Formula, Case, Theory, Remark, Result
F on O's site in amorphous InGaZnO4, "at an O site originally bonded to Ga at 1.83 Å, In at 2.11 Å, In at 2.18 Å, In at 2.27 Å, Fermi level at the conduction band minimum, against ½F2 and ½O2", DFT (r2SCAN), a learned potential made the glass; not checked against measurements; one site in one model, formation energy (charge +1) -0.91 eV
atomic Ir adsorbed on Ir(111) precovered with 16.5 Si per nm², 1.03 nm² cell, RPBE//rev-vdW-DF2, the same calculation in rev-vdW-DF2 missed its lab check on clean surfaces; the surface itself rearranges; the layer has a lower arrangement that the search missed; the layer is metastable, formation energy (against Ir(s)) -0.97 eV; change in adsorption energy from the clean surface (positive if weaker) -2.68 eV
SiCl adsorbed on the Ru(0001) surface precovered with 15.7 × 10^14 Si atoms/cm², in-plane cell area 1.02 nm², r²SCAN+rVV10//rev-vdW-DF2, the same calculation in rev-vdW-DF2 missed its lab check on clean surfaces; the layer is metastable, "formation energy (against SiH4(g), HCl(g) and H2(g)) -2.15 eV; change in adsorption energy from the clean surface (positive if weaker) 0.66 eV"
interstitial molecular N2 in amorphous In-Ga-Zn-O with In:Ga:Zn of 5:1:3, "void-adjacent site where it sits as molecular N2 in charge state 0, neither N bonded to a metal, EF at the CBM, relative to N2 gas", DFT (r2SCAN), a learned potential made the glass; not checked against measurements; without dispersion; one site in one model, formation energy (charge 0) 0.52 eV
CCCCC surface species on an Al3Ti(110) slab with aluminum termination, -, rev-vdW-DF2, this method missed its lab check, formation energy (against CH4(g) and H2(g)) 8.28 eV
interstitial F in amorphous In-Ga-Zn-O with an In:Ga:Zn atomic ratio of 2:3:1, "site-averaged, EF at the CBM, relative to ½F2", hybrid DFT (HSE06), a learned potential made the glass; not checked against measurements, formation energy (charge -1) -3.16 eV
CH3N* on Si-terminated C54-TiSi2(111), -, r²SCAN+rVV10//rev-vdW-DF2, the same calculation in rev-vdW-DF2 missed its lab check, "formation energy (against CH4(g), NH3(g) and H2(g)) 0.46 eV"
SiBr3 on Si-terminated tetragonal WSi2(112), -, r²SCAN+rVV10//rev-vdW-DF2, the same calculation in rev-vdW-DF2 missed its lab check, "formation energy (against HBr(g), SiH4(g) and H2(g)) -3.78 eV"